Formula & Symmetry & System & Theory & Remark & Result \\
\hline
gaseous Zn(allyl) & - & name: (allyl)zinc & G0W0@ωB97X-D3(BJ)//ωB97X-D3(BJ) & not checked against measurements & binding energy of occupied level 13 counted down from the HOMO, degenerate levels counted once 18.4 eV; binding energy of occupied level 14 counted down from the HOMO, degenerate levels counted once 21.6 eV; binding energy of occupied level 15 counted down from the HOMO, degenerate levels counted once 24.7 eV \\
amorphous In-Ga oxide (In:Ga = 1:5) & - & H atom (of a hydroxyl; nearest O at 0.973 and 1.90 Å; its O has Ga at 2.02 Å (which has 5 O), Ga at 2.03 Å (5 O)) at interstitial H (charge -1; as a hydroxyl; nearest metals Ga at 2.3 Å, Ga at 2.5 Å, Ga at 2.6 Å, Ga at 2.7 Å and Ga at 2.9 Å) & LAK on r2SCAN geometries & such values missed their lab check, which had only other elements; a learned potential made the glass; metals trap two of the electrons, and in HSE06 such forms are almost never as stable as charge +1; includes a lasting rearrangement of the glass & nuclear quadrupole coupling constant C_Q of ²H 0.267 MHz; η$_Q$ 0.05 \\
otherwise hydrogen-terminated Ge(001) 2x1 surface & - & reaction CH3* + H* → CH4(g) (recombinative desorption) at facing atoms of two dimer rows (Ge-CH3 and Sn-H), slab model with a 2.56 nm² lateral cell & transition-state theory on HSE06-D3(BJ)//r2SCAN+rVV10 with a ωB97M-V cluster correction & r2SCAN+rVV10 missed its lab check on barriers & log10 of the rate coefficient for crossing the barrier, in s⁻¹, at 300 °C -10.4; log10 of the rate coefficient for crossing the barrier, in s⁻¹, at 400 °C -6.9; log10 of the rate coefficient for crossing the barrier, in s⁻¹, at 500 °C -4.3 \\
pristine Si(001)(2×1) & - & gain peak (mostly the antisymmetric P-H stretch of PH2 bonded to Ge) in the infrared difference spectrum (after less before, reacting groups only, field normal to the surface, 20 cm-1 line width) of the step PH3(g) → PH2* + H* (at the two atoms of one dimer (bare Ge and bare Ge)), computational cell 2.4 nm² in area & r2SCAN+rVV10 & not checked against measurements; the product may have lower forms & IR intensity gain per cell, expressed as a single line of equal peak height 2.4 km/mol \\
amorphous Ga-Zn oxide (Ga:Zn = 2:1) & - & O atom (bonded to 3 Ga; 3.38 Å from the defect) at an O vacancy holding one H (charge +1; as H on metal; the missing O was bonded to 2 Ga and 1 Zn; nearest metals Ga at 1.7 Å, Zn at 1.8 Å, Ga at 3.0 Å, Zn at 3.3 Å and Ga at 3.5 Å) & DFT-r2SCAN & not checked against measurements; a learned potential made the glass; without the cell's charged background, about 0.2 eV higher per unit of positive charge; with the core hole its sign may differ & initial-state oxygen 1s core-electron binding energy minus its mean value in the film without defects 0.31 eV; initial-state chemical shift of the O 1s XPS binding energy from the same atom's defect-free value -0.10 eV \\
orthorhombic (Pca2_1) Hf$_{0.5}$Zr$_{0.5}$O$_2$(001) ferroelectric capacitor with Mo(110) electrodes at zero bias & - & 8 cation planes thick, ordered alloy, bcc Mo strained to the oxide's in-plane lattice, abrupt single-domain model, P relative to fluorite (cubic), top Mo electrode with its interface plane replaced by Ti, P away from the top interface & r2SCAN+rVV10 & not checked against measurements & normal component of the zero-field polarization for the geometry of the film's central layers, measured from centrosymmetric cubic fluorite 59.3 μC/cm2; electric displacement field (D) at the film midplane 60.8 μC/cm2; strain normal to the interface at the film's mid-thickness, taking bulk with the same in-plane lattice as zero -0.2 %; average out-of-plane polar displacement of cations relative to anions in the bulk 0.29 angstrom \\
freestanding (001)-oriented antipolar Pbca HfO$_2$ thin film with a thickness of 6 cation layers & - & indexed on a 10.0 × 5.2 × 5.0 Å cell, clean surfaces, 1 Ti substituting for Hf per 52 Å² cell, dopants in the central layers & one-shot HSE06 on r2SCAN+rVV10 orbitals and geometries & not checked against measurements; the k-mesh can miss a band edge & higher of the two faces' vacuum levels minus the valence band edge energy 7.84 eV; depth of the valence band maximum below the lower of the two surface vacuum levels 7.63 eV; electron affinity E$_{ea}$ of the termination with the higher vacuum energy 3.41 eV; electron affinity (EA) on the lower-vacuum-level side 3.21 eV; theoretical band gap (counting any surface states) 4.43 eV \\
SnS-type SiGeSeTe monolayer in which Si and Te sit on the upper side and Ge and Se on the lower side & - & without the polar distortion, at its own equilibrium lattice & DFT-r2SCAN & not checked against measurements; the gap closes away from the polar form, so it's sensitive to the k-mesh & relative energy (polar phase set to zero) 132.17 meV per 4-atom cell \\
dissociation step *Al(CH$_3$)$_2$ → *Al(CH$_3$) + *CH$_3$ on the (110) facet of RuAl terminated by both Al and Ru & - & - & harmonic transition-state theory on optB88-vdW//rev-vdW-DF2 & the same calculation in rev-vdW-DF2 missed its lab check on barriers; no saddle, as the path falls straight to the products & decadic logarithm of the forward rate coefficient in s⁻¹ at 200 °C 12.2; decadic logarithm of the forward rate coefficient in s⁻¹ at 300 °C 12.2; decadic logarithm of the forward rate coefficient in s⁻¹ at 400 °C 12.2; log10 of the reverse reaction rate per site in s⁻¹ at unit coverages and 300 °C 10.9 \\
P21/c Hf$_{0.5}$Zr$_{0.5}$O$_2$ with 3.12% of the cations replaced by Ge and 3.12% by Ce & - & zero stress, one Hf$_{15}$Zr$_{15}$GeCeO$_{64}$ special quasirandom structure (SQS) & DFT-HSE06 & not checked against measurements & theoretical band gap (counting any defect levels) 4.25 eV \\
Ag diffusion along the (11-22)[1-100] symmetric tilt grain boundary in hcp Ru & - & - & RPBE & the same calculation in r2SCAN missed its lab check & Ag_Ru–V_Ru pair migration barrier along [1$\bar{1}$00] 2.04 eV; Ag_Ru–V_Ru pair migration barrier along [11$\bar{2}$$\bar{3}$] 1.56 eV \\
MeCp* layer on Rh(100) & - & slab area 1.16 × 10⁻¹⁴ cm² per cell & RPBE//rev-vdW-DF2 & not checked against measurements & E$_f$ per adsorbate at 0.9 nm⁻² (average, referenced to CH$_4$(g) and H$_2$(g)) 5.91 eV; E$_f$ per adsorbate at 1.7 nm⁻² (average, referenced to CH$_4$(g) and H$_2$(g)) 6.01 eV; E$_f$ per adsorbate at 2.6 nm⁻² (average, referenced to CH$_4$(g) and H$_2$(g)) 6.42 eV; E$_f$ per adsorbate at 3.4 nm⁻² (average, referenced to CH$_4$(g) and H$_2$(g)) 6.93 eV \\
In-Ga-Zn oxide (amorphous, 5:1:6 metal atomic ratio) & - & In atom (with a share of the trapped electrons; neighbours O at 2.15, 2.17, 2.24 and 2.49 Å; nearest metal Zn at 2.72 Å; 3.1 Å from the defect) at interstitial H (charge -1; as a hydroxyl; nearest metals Zn at 2.4 Å, Zn at 2.4 Å, In at 2.6 Å, In at 2.7 Å and Ga at 3.1 Å) & HSE06 ΔSCF on r2SCAN geometries & not checked against measurements; a learned potential made the glass; it may ionize in a larger cell; metals trap two of the electrons, and in HSE06 such forms are almost never as stable as charge +1; without the cell's charged background, about 0.2 eV higher per unit of positive charge & core-electron binding energy shift ΔCEBE of In 3d from the In mean in the defect-free film -0.62 eV \\
Ag diffusion along the Σ3 (111)[1-10] symmetric tilt grain boundary in bcc Mo & - & - & DFT-PBEsol & the same calculation in r2SCAN missed its lab check & ΔE for moving the solute from its most stable bulk Mo site to the segregation site (negative = downhill) -1.16 eV \\
amorphous In2O3 & - & In atom (neighbours O at 2.13, 2.16, 2.16, 2.21 and 2.22 Å; H at 1.89 Å; nearest metal In at 3.01 Å; 1.89 Å from the defect) at two interstitial H from a split H2 (charge 0; as one H on metal and a hydroxyl; the metals nearest to either H are In at 1.9 Å, In at 2.1 Å, In at 2.6 Å, In at 2.6 Å and In at 3.1 Å) & DFT-r2SCAN & not checked against measurements; a learned potential made the glass; includes a lasting rearrangement of the glass; with the core hole its sign may differ & initial-state indium 1s core-electron binding energy minus its mean value in the film without defects -0.22 eV; initial-state chemical shift of the In 1s XPS binding energy from the same atom's defect-free value -0.35 eV \\
shorted capacitor of tetragonal (P4mm) PbTiO$_3$ (001) on SrO-ended SrRuO$_3$(001) and under Au(001) & - & 17 cation layers ending in TiO$_2$, cubic perovskite SrRuO$_3$ and fcc Au coherently strained to the film, ideal abrupt interfaces, single-domain, P ↓ & RPBE on r2SCAN+rVV10 geometries & the same calculation in HSE06 missed its lab check; the top electrode is strained by up to 5.7%; sensitive to the k-mesh; carriers spilled into the film in r2SCAN+rVV10, so barriers and fields reflect a pinned band edge, not the interface & Φ$_n$ (P pointing away from the interface) 0.81 eV; n-type Schottky barrier with polarisation pointing towards the interface -0.33 eV; φ$_{Bp}$ at the interface where P points from the electrode into the film 0.89 eV; Φ$_p$ (P pointing toward the interface) 2.03 eV \\
GaAs(110), with one OH on each top Ga and one H on each top As & - & reaction O-H* + ZnEt2 → O-ZnEt* + C2H6 (first ligand exchange), 1.35 nm² cell & transition-state theory on HSE06-D3(BJ)//r2SCAN+rVV10 & r2SCAN+rVV10 missed its lab check on barriers & log10(rate/s⁻¹) per free site from the gas at 1 Torr, 100 °C 1.0; log10(rate/s⁻¹) per free site from the gas at 1 Torr, 200 °C 0.6; log10(rate/s⁻¹) per free site from the gas at 1 Torr, 300 °C 0.4; log10(rate/s⁻¹) per free site from the gas at 1 Torr, 400 °C 0.3; log10 k$_{ads}$→TS (k in s⁻¹) at 100 °C 2.8; log10 k$_{ads}$→TS (k in s⁻¹) at 200 °C 4.8 \\
titanium monosilicide (TiSi) & Pnma & antisite mixing between the sublattices, LRO parameter S = 0.50 (S = 1 ordered, S = 0 random), ferromagnetic starting moments, static lattice, direction-averaged, two-current model with spin channels in parallel & PBEsol + Kubo-Greenwood & not checked against measurements; spin mixing could raise it; the lattice partly rebuilt itself on relaxing; a cell changed shape, which a film might not allow; relaxed without spin & residual resistivity ρ$_0$ 187 micro-ohm cm \\
HfN & Fm-3m & free-standing 0.48 nm thick (110) film, 3 atomic layers & DFT-r2SCAN & magnetic here, unlike the bulk, perhaps spuriously & density of states at the Fermi level 0.469 states/(eV atom) \\
Be/Zr co-substituted wurtzite GaN with cation-site fractions of 16.7% Be and 16.7% Zr & - & zero external stress, single Ga$_{32}$Be$_8$Zr$_8$N$_{48}$ SQS cell, concerted ferroelectric switching via layered hexagonal geometry & DFT-PBEsol & the same calculation in r2SCAN+rVV10 missed its lab check; real films switch at far lower fields & homogeneous-switching coercive field from the path's steepest slope, forward 23.9 MV/cm; intrinsic coercive field from the maximum slope of the switching path, backward 23.3 MV/cm \\
bare Al(100) & - & one impact of a neutral 25 eV Ar atom, incident along the normal, aimed at a point 0.1 Å from the highest Al atom, on a line that passes 0.10 Å from Al at the top and 1.90 Å from Al 2.1 Å below the top, slab at 0 K & PBEsol on r2SCAN geometries & not checked against measurements; one trajectory, not a mean & net impact-induced energy change after slab relaxation, counting departed species at rest and taking the unimpacted slab plus free projectile as zero 1.19 eV \\
the gas-phase dissociative electron attachment e⁻ + BMe2(NC4H8) → BMe2 + NC4H8⁻ & - & ligand: pyrrolidino & PBE0-D3(BJ)//ωB97X-D3(BJ) & not checked against measurements & thermodynamic energy threshold E$_{thr}$ at 0 K 4.69 eV \\
gaseous GaH2Ph & - & name: dihydrido(phenyl)gallium & G0W0@ωB97X-D3(BJ)//ωB97X-D3(BJ) & not checked against measurements & binding energy of occupied level 2 counted down from the HOMO, degenerate levels counted once 10.2 eV; binding energy of occupied level 3 counted down from the HOMO, degenerate levels counted once 11.0 eV; binding energy of occupied level 4 counted down from the HOMO, degenerate levels counted once 12.2 eV; binding energy of occupied level 5 counted down from the HOMO, degenerate levels counted once 12.6 eV; binding energy of occupied level 6 counted down from the HOMO, degenerate levels counted once 13.3 eV; binding energy of occupied level 7 counted down from the HOMO, degenerate levels counted once 14.5 eV \\
reaction SiH3N(CH3)2* → N(CH3)2* + SiH3* on Ni/Si-terminated NiSi(111) precovered with 3.5 N(CH3)2 per nm² & - & slab area 1.16 × 10⁻¹⁴ cm² per cell & RPBE//rev-vdW-DF2 & an adsorbed state may be short-lived; the barrier may be far too high, as the path may not begin at the reactant's lowest pose; the layer rearranges into a higher form than its reference, and a lower one may exist; getting through the layer probably has a higher barrier; the reactant is unbound in this method, so this means little & E$_{TS}$ − E$_{IS}$, with the adsorbed reactant as initial state 2.09 eV \\